{"compound": "CsAl(NH2)4", "space_group": "P4/n", "method": "r2SCAN+rVV10", "average self-force constant of Cs [N/m]": 35, "average self-force constant of Al [N/m]": 412, "average self-force constant of N [N/m]": 609, "average self-force constant of H [N/m]": 261}
{"compound": "BiMg2VO6", "space_group": "Cmcm", "method": "DFT-r2SCAN", "shortest V–O bond length [Å]": 1.68, "shortest Mg–O bond length [Å]": 1.97, "shortest Bi–O bond length [Å]": 2.22}
{"compound": "Lu2S3", "space_group": "R-3c", "method": "DFT-r2SCAN", "vibrational free energy at 50 K [meV atom⁻¹]": 33, "vibrational free energy at 100 K [meV atom⁻¹]": 29, "vibrational free energy at 200 K [meV atom⁻¹]": 10, "vibrational free energy at 298 K [meV atom⁻¹]": -19, "vibrational free energy at 600 K [meV atom⁻¹]": -151, "vibrational free energy at 1000 K [meV atom⁻¹]": -385}
{"compound": "ErCu3Fe4O12", "space_group": "Im-3", "method": "r2SCAN+U", "remark": "4f levels left out", "formation energy relative to the convex hull [meV atom⁻¹]": 33, "crystal density [g/cm3]": 6.46, "total magnetization excluding 4f moments [μB per formula unit]": 0.00}